DFT results

We ran HSE06 on a V_N defect in the TiN(001)–a-ZrO2–TiN(001) sandwich (interface 1, electrode-side interfacial plane, coordination 5 Ti, 8.6×10^13 cm^-2) (remark: one site in one model; the oxide holds a little charge at the Fermi level; only its sign was checked against measurements) and found that its electron barrier shift (positive for an increase in effective work function) is -0.06 eV.
We ran scalar-relativistic PBE0 on an isolated pair of neutral Cl and As atoms (lowest electronic state found, relative to the separate atoms) (remark: not checked against measurements) and found that its pair interaction energy at an interatomic distance of 0.5 Å is 1105.0 eV, its pair interaction energy at an interatomic distance of 0.6 Å is 604.0 eV, its pair interaction energy at an interatomic distance of 0.7 Å is 353.8 eV, its pair interaction energy at an interatomic distance of 0.8 Å is 222.1 eV, its pair interaction energy at an interatomic distance of 0.9 Å is 145.4 eV and its pair interaction energy at an interatomic distance of 1 Å is 96.30 eV.
We ran LDA on wurtzite Al0.75Sc0.25N with O on 6.25% of the anion sites and compensating vacancies on 2.08% of the cation sites ((0001) film at +2% biaxial strain, one quasi-random Al35Sc12N45O3 cell, single domain) (remark: the same calculation in r2SCAN+rVV10 missed its lab check) and found that its effective d33 of a film clamped by its substrate, along the film normal is 15.99 pm/V.
We ran CCSD(T)//ωB97X-D3(BJ) on dissociative electron ionisation of isolated GeH2(C2H4) (products: GeH2, C2H4⁺, 2 e⁻) (remark: not checked against measurements) and found that its reaction threshold energy from thermochemistry at 0 K is 11.17 eV.
We ran r2SCAN+rVV10 on t-Hf0.5Zr0.5O2:Y (P42/nmc) with 18.8% Y on the cation sublattice and 4.69% charge-compensating V_O on the O sublattice (fully relaxed, single Hf13Zr13Y6O61 SQS) (remark: the tetragonal cell is distorted, and is tetragonal only on average; nearer to cubic than to tetragonal) and found that its unit-cell volume per cation site is 33.79 Å^3.
When a Ga atom (neighbours O at 1.90, 1.92, 1.93 and 2.06 Å; nearest metal Ga at 2.79 Å; 1.58 Å from the defect) at an O vacancy (charge +1; the missing O was bonded to 1 In and 2 Ga; nearest metals Ga at 1.6 Å, Ga at 1.7 Å, In at 2.6 Å, Ga at 3.3 Å and In at 3.7 Å) in amorphous In-Ga-O with In:Ga = 1:5 is calculated with HSE06 on r2SCAN geometries (remark: a learned potential made the glass; this form is never the stable one in HSE06), the N_s↑ − N_s↓ in the atom's PAW sphere is 0.038 electrons, the p spin population ρ_p inside the atom's PAW sphere is 0.037 electrons and the local d spin magnetization in the PAW sphere is 0.009 electrons.
We ran PBE0-D3(BJ)/SMD//B3LYP-D4 on the transformation of HF plus Si(OH)3(SiH3) into SiF(OH)3 plus SiH4 under aqueous conditions (1 M undissociated species in pure water, implicit solvent only) (remark: checked against only a few measurements; the continuum hydrates HF too weakly) and found that its Gibbs free energy of reaction at 25 °C is -142.8 kJ mol⁻¹.
When the reaction O-H* + Ru(dmbd)(CO)3 → O-Ru(CO)3(dmbd·H)* (Ru(dmbd)(CO)3 = tricarbonyl(2,3-dimethylbutadiene)ruthenium) on amorphous MoO3, OH coverage 4.1 nm⁻² (native MoOx model) (surface cell area 1.46 nm², p = 10 Pa) is calculated with transition-state theory on rev-vdW-DF2//r2SCAN+rVV10 (remark: this method missed its lab check on sticking probabilities; a lower path may exist; a structure isn't fully relaxed; an electron probably moves on adsorption; one patch of a glass that a learned potential made; the path was followed in a higher electronic state; the product can fall back, so it assumes a further step that takes 1 s), the log10 of the net rate per site in s⁻¹ at 150 °C, ignoring competing reactions is -4.9, the log10 of the net rate per site in s⁻¹ at 250 °C, ignoring competing reactions is -6.8, the log10 of the net rate per site in s⁻¹ at 350 °C, ignoring competing reactions is -8.1 and the log10 of the net rate per site in s⁻¹ at 450 °C, ignoring competing reactions is -9.0.
When an O vacancy holding one H in amorphous In-Ga-Zn oxide (In:Ga:Zn = 2:1:3) (mean over sites) is calculated with r2SCAN + transition-state theory (remark: a learned potential made the glass; not checked against measurements; in r2SCAN it would probably ionise first at some sites), the lg(k/s⁻¹) for the lowest-barrier H jump from metal to metal at 100 °C in charge state +1 is -9.5, the lg(k/s⁻¹) for the lowest-barrier H jump from metal to metal at 250 °C in charge state +1 is -3.0 and the lg(k/s⁻¹) for the lowest-barrier H jump from metal to metal at 400 °C in charge state +1 is 0.6.
We ran r2SCAN-D4/SMD//B3LYP-D4 with no outer waters on the aqueous equilibrium [In(H2O)6]³⁺ + C2H4N4 ⇌ [In(C2H4N4)(H2O)5]³⁺ + H2O (ligand, in any protonation state: 3-amino-1,2,4-triazole) (remark: the same calculation in ωB97M-V/SMD missed its lab check; the method's mean absolute error on like measurements is 8.8 log units) and found that its log stability constant (log₁₀ K) at 25 °C is 4.4.
When the reaction OH* + triazole → C2H2N3* + H2O (triazole = 1,2,4-triazole) on methylated a-SiO2 (SiOCH model) with 2.8 Si-CH3 and 1.4 OH per nm² (surface cell area 1.45 nm², p = 10 Pa) is calculated with transition-state theory on optB88-vdW//r2SCAN+rVV10 (remark: r2SCAN+rVV10 missed its lab check on sticking probabilities; one patch of a glass that a learned potential made; the slab may have a lower form), the Arrhenius E_a of the reaction from the adsorbed state at 250 °C is 1.50 eV, the log10 of the rate constant from the adsorbed state in s⁻¹ at 250 °C is -2.3, the base-10 logarithm of the reverse rate coefficient in s⁻¹ at 250 °C is 8.6 and the log10 of the reaction probability at 250 °C is -9.9.
We ran r²SCAN on nitrogen substituting for oxygen in amorphous indium gallium zinc oxide (In:Ga:Zn = 2:1:1) (oxygen site, original nearest neighbors: Ga 1.79 Å, Zn 1.93 Å, In 2.08 Å) (remark: a learned potential made the glass; not checked against measurements, and a related check on crystals missed; the RPA puts such levels lower in energy; one site in one model) and found that its (+1/-1) defect level below the bottom of the conduction band is 0.16 eV.
When the HCOOH/Rh(211) adsorption system is calculated with detailed balance with unit sticking on optB88-vdW//rev-vdW-DF2 (remark: the same calculation in rev-vdW-DF2 missed its lab check on binding energies), the base-10 logarithm of the desorption rate constant in s⁻¹ at 200 °C is 5.7, the base-10 logarithm of the desorption rate constant in s⁻¹ at 300 °C is 7.5 and the base-10 logarithm of the desorption rate constant in s⁻¹ at 400 °C is 8.7.
When Ta-doped InGaZnO4 (R3m, 11.1% of Ga sites substituted, 1.4×10²¹ cm⁻³) (crystalline, separate Ga and Zn layers, periodic dopants (q = 0), undoped r2SCAN cell, w/o SOC) is calculated with HSE06 on r2SCAN geometries (remark: not checked against measurements), the average energy of the resonant Ta d level in the conduction band (VBM = 0) is 5.57 eV, the lowest energy of the tantalum d level in the conduction band, referenced to the top of the valence band is 5.25 eV, the maximum energy of the Ta d band within the conduction band (VBM = 0) is 5.97 eV, the filling fraction of the Ta d band within the conduction band is 0.0 % and the Ta-projected weight of the Ta d resonance in the conduction band is 60 %.
We ran scalar-relativistic CCSD(T) on a neutral Sc atom interacting with a neutral Cu atom in vacuum (lowest electronic state found, relative to the separated-atom limit) (remark: not checked against measurements; less sure, as one determinant describes the pair poorly) and found that its pair interaction energy at an interatomic distance of 1.5 Å is 7.220 eV.
We ran rev-vdW-DF2//r2SCAN+rVV10 on the reaction O-H* + MoO2Cl2 → O-MoO2Cl* + HCl at a full inhibitor layer of chlorotrimethylsilane (bound by SiMe3Cl + H* → SiC3H9* + HCl; 2.7 per nm²), less one molecule per cell, on amorphous Al2O3 with 7.2×10¹⁴ OH/cm² (in-plane cell area 1.11 nm²) (remark: not checked against measurements; one patch of a glass that a learned potential made; the slab has a lower form) and found that its energy of the transition state with respect to the separated reactants is 0.10 eV, its activation energy from the adsorbed state is 1.03 eV, its reaction energy from the separated reactants to the adsorbed products is -0.48 eV and its overall reaction energy, separated reactants to separated products is -0.13 eV.